r2SCAN run on Zn₂WMoN₄ in P6̄m2 (remark: without LO-TO splitting) finished: highest-frequency Γ mode without LO–TO splitting = 741 cm⁻¹
r2SCAN+rVV10 run on Cs₂PoBr₆ in Fm3̄m (remark: without LO-TO splitting) finished: highest-frequency Γ mode without LO–TO splitting = 180 cm⁻¹
r2SCAN+U run on ScWF₆ in R3̄ (remark: without LO-TO splitting) finished: highest-frequency Γ mode without LO–TO splitting = 624 cm⁻¹
r2SCAN run on NH₄CsF₂ in Pnma (remark: without LO-TO splitting) finished: highest-frequency Γ mode without LO–TO splitting = 3253 cm⁻¹